First-principles data

Within DFT-PBEsol, the (11-20) surface of KTe [P63/mmc] (13.9 Å film) is found to have a valence band maximum below the vacuum level of 3.8 eV. A (100) slab of barium thioaluminate (BaAl₂S₄) [P4/nbm] (7.7 Å film) was studied in rev-vdW-DF2, where its valence band maximum below the vacuum level equals 6.4 eV. Within HISS, a two-dimensional structure of I₄MgV [P2/m] (1 layer) is found to have a valence band maximum below the vacuum level of 7.1 eV. the CaSiSr (110) surface [F4̄3m] (12.9 Å film) was studied in HSE12s, where its valence band maximum below the vacuum level equals 3.3 eV. A (101̄1) slab of lutetium oxide (Lu₂O₃) [R3̄c] (9.2 Å film) was studied in DFT-r2SCAN, where its valence band maximum below the vacuum level equals 5.2 eV. Within DFT-PBEsol, the (100) surface of ScBiS3 [P21/m] (12.2 Å film) is found to have a valence band maximum below the vacuum level of 6.6 eV. Within MS-B86bl, the CdC₄N₂H₄Cl₂ (100) surface [C2/m] (11.5 Å film) is found to have a valence band maximum below the vacuum level of 6.4 eV. the AlCrF₆ (112̄0) surface [R3̄] (5.0 Å film) was studied in r²SCAN+rVV10, where its valence band maximum below the vacuum level equals 8.4 eV. Within r²SCAN+rVV10, the (010) surface of SnSi3 [Imm2] (6.6 Å film, hydrogen-capped) is found to have a valence band maximum below the vacuum level of 4.6 eV. the F₆K₂NaRh (110) surface [Fm3̄m] (8.9 Å film) was studied in DFT-r2SCAN, where its valence band maximum below the vacuum level equals 5.5 eV. the AsKRb₂ (0001) surface [P6₃/mmc] (10.7 Å film) was studied in r²SCAN+SOC, where its valence band maximum below the vacuum level equals 1.9 eV. Within N12-SX, a sheet of AgGaP2S6 [C2] (1 layer) is found to have a valence band maximum below the vacuum level of 6.4 eV. Within DFT-PBEsol, the As₃Ga₂In₃Sb₂ (100) surface [Imm2] (4.3 Å film) is found to have a valence band maximum below the vacuum level of 4.7 eV. the Cu₃Se₂Tl (110) surface [C2/m] (11.1 Å film) was studied in optPBE-vdW, where its valence band maximum below the vacuum level equals 4.3 eV. The (100) surface of Mg2AgAlS4 [I-42m] (11.3 Å film) was studied in r²SCAN+rVV10, where its valence band maximum below the vacuum level equals 6.5 eV. Within DFT-PBEsol, the CaO₃Sr₂ (101̄0) surface [P3̄m1] (9.2 Å film) is found to have a valence band maximum below the vacuum level of 3.1 eV.